First-principles data

r²SCAN predicts that GdAgS$_2$ in P4$_1$2$_1$2 has an enthalpy of formation of -1.53 eV per atom.
r²SCAN predicts that Ba$_4$ZrOs$_3$O$_{12}$ in R$\bar{3}$m has an enthalpy of formation of -2.37 eV per atom.
r²SCAN gives Pd8Bi2S in Immm an enthalpy of formation of -0.20 eV per atom.
r2SCAN+rVV10 predicts that RbAgZrSeS$_2$ in P2$_1$/m has an enthalpy of formation of -1.37 eV per atom.
r²SCAN gives Y$_4$FeB$_{14}$ in P4/mnc an enthalpy of formation of -0.64 eV per atom.
r2SCAN+rVV10 predicts that GdTlPo$_2$ in R$\bar{3}$m has an enthalpy of formation of -0.97 eV per atom.
r2SCAN+rVV10 predicts that C$_{26}$H$_{26}$Cu$_2$N$_8$O$_8$ in P$\bar{1}$ has an enthalpy of formation of -0.25 eV per atom.
r²SCAN predicts that YIr$_2$Ge$_4$ in Pnma has an enthalpy of formation of -0.60 eV per atom.
r²SCAN predicts that NaBrF$_2$ in P6$_3$/mmc has an enthalpy of formation of -1.78 eV per atom.
r²SCAN predicts that LaHfPd$_6$ in P4/mmm has an enthalpy of formation of -0.85 eV per atom.
r²SCAN gives VNiAu in I4mm an enthalpy of formation of -0.11 eV per atom.
r²SCAN gives TiCoCuSn in F$\bar{4}$3m an enthalpy of formation of -0.19 eV per atom.
r²SCAN gives SrMg$_2$Zn$_2$Ga$_2$ in R$\bar{3}$m an enthalpy of formation of -0.33 eV per atom.
r2SCAN+U predicts that NaAgCu$_2$F$_8$ in I$\bar{4}$ has an enthalpy of formation of -1.76 eV per atom.
r²SCAN predicts that VRu$_3$Si$_2$ in P4/mmm has an enthalpy of formation of -0.58 eV per atom.
r2SCAN+rVV10 predicts that TaOBrCl$_2$ in C2/m has an enthalpy of formation of -1.94 eV per atom.
r²SCAN predicts that Gd4PtCd in F-43m has an enthalpy of formation of -0.60 eV per atom.
r²SCAN predicts that Sr$_2$PdIn$_8$ in P4/mmm has an enthalpy of formation of -0.43 eV per atom.
r²SCAN gives Hf$_3$FeSn in P2$_1$/m an enthalpy of formation of -0.19 eV per atom.
r²SCAN gives Ca$_3$NbAs$_3$O in Pnma an enthalpy of formation of -1.65 eV per atom.
r²SCAN predicts that Fe$_3$Rh$_2$Ir$_3$ in Pmmm has an enthalpy of formation of -0.11 eV per atom.
r²SCAN predicts that ScNiAl in P$\bar{6}$2m has an enthalpy of formation of -0.64 eV per atom.
r²SCAN gives HfP (hafnium phosphide) in R3m an enthalpy of formation of -1.38 eV per atom.
r²SCAN gives Sc$_{12}$Co$_6$Sn in Im$\bar{3}$ an enthalpy of formation of -0.26 eV per atom.